First-principles data

r2SCAN predicts that Sc2Pd3Pt3 in Pmmm (remark: metallic, and in good metals electrons carry most of the heat) has a ratio of bulk to shear moduli (K/G) of 2.43, a longitudinal sound velocity of 4.69 km s⁻¹, a transverse sound velocity of 2.42 km s⁻¹, a mean acoustic wave velocity of 2.71 km s⁻¹, a θD of 322 K and a theoretical minimum κL of 0.84 W m-1 K-1.
r2SCAN+rVV10 gives Y6Sb2Te3S in C2/m, monoclinic a reflectivity (450 nm) of 30 %, a reflectivity (550 nm) of 26 %, a reflectivity (633 nm) of 25 % and a reflectivity (650 nm) of 25 %.
r2SCAN predicts that MnNi6Ga5 in Cmmm, orthorhombic has a C11 of 285 GPa, a C12 of 71.2 GPa, a C13 of 160 GPa, a C22 of 276 GPa, a C23 of 159 GPa and a C33 of 196 GPa.
r2SCAN predicts that CaSn2O2(PO4)2 in Fddd has a ratio of bulk to shear moduli (K/G) of 2.04, a longitudinal sound velocity of 6.75 km s⁻¹, a transverse sound velocity of 3.68 km s⁻¹, a mean acoustic wave velocity of 4.10 km s⁻¹, a θD of 531 K and a theoretical minimum κL of 1.5 W m-1 K-1.
r2SCAN gives Ce2CuGe6 in Amm2 an electric field gradient Vzz at Cu of -1.12 ×10²¹ V/m², a copper electric field gradient (EFG) asymmetry parameter of 0.48, a magnitude of CQ(Cu) of 5.96 MHz and a maximum copper nuclear quadrupole resonance (NQR) frequency of 3.09 MHz.
r2SCAN+rVV10 predicts that C13H11ClF2N2O3 in P-1, triclinic has a VB1–VB2 splitting of 0.16 eV.
r2SCAN predicts that CaMgIn6 in P4/mmm has a bare plasma frequency ωpl of 7.32 eV, a root-mean-square Fermi velocity of 10.7 ×10⁵ m/s, a ρ·λ of 10.4 ×10⁻¹⁶ Ω m², an ωp,min of 7.22 eV, a highest plasma frequency ωp in any direction of 7.37 eV and an electrical resistivity times electron mean free path (ρ·λ) for transport along the best axis of 10.4 ×10⁻¹⁶ Ω m².
r2SCAN + SOC gives CuAlSeS in I212121 a VB spin splitting of 2 meV, a spin-splitting parameter α of the valence band of 0.07 eV Å and a spin splitting of the conduction band of 0.00 meV.
r2SCAN predicts that SrScPt2Ga4 in Amm2, orthorhombic has a D(EF) with spin-orbit interaction of 0.49 per eV per atom.
r2SCAN gives Y6AsP3S2 in C2/m (remark: metallic, and in good metals electrons carry most of the heat) a ratio of bulk to shear moduli (K/G) of 1.44, a longitudinal sound velocity of 6.11 km s⁻¹, a transverse sound velocity of 3.67 km s⁻¹, a mean acoustic wave velocity of 4.06 km s⁻¹, a θD of 427 K and a theoretical minimum κL of 0.93 W m-1 K-1.
r2SCAN predicts that TiTcRhSn in F-43m, cubic has a reflectivity (450 nm) of 58 %, a reflectivity (550 nm) of 59 %, a reflectivity (633 nm) of 56 % and a reflectivity (650 nm) of 56 %.
r2SCAN predicts that Hf4MoPd3 in P4/mmm, tetragonal has a worst-axis ρ0λ of 11.7 ×10⁻¹⁶ Ω m².
r2SCAN+U gives Bi2FeIrO8 in Cmmm, orthorhombic a magnetization M of 0.27 μ_B/atom.
r2SCAN predicts that ScFe4Ge2 in P4_2/mnm, tetragonal has an atomic volume of 14.2 Å³/atom.
r2SCAN+rVV10 gives K2Cd(SeCN)4·2H2O in C2/c, monoclinic a VB1–VB2 splitting of 0.00 eV.
r2SCAN predicts that CaCoN in P4_2/mmc, tetragonal has a Co 3d electron count per atom (filled states) of 7.7, a mean energy of the filled cobalt 3d states measured from the valence band edge of -2.13 eV, a N 2p electron count per atom (filled states) of 4.6 and a mean energy of the filled nitrogen 2p states measured from the valence band edge of -4.16 eV.